Within GGA-PBE, Ta3Pb3SeS5 in P31m is found to have an alloy formation enthalpy from the P-6m2 parent compounds TaPbSe2 and TaPbS2 of 1.265 meV atom⁻¹.
The (110) surface of tetragonal AgGaS2 (7.9 Å slab) was studied in DFT-LDA, where its electron affinity equals 4.47 eV.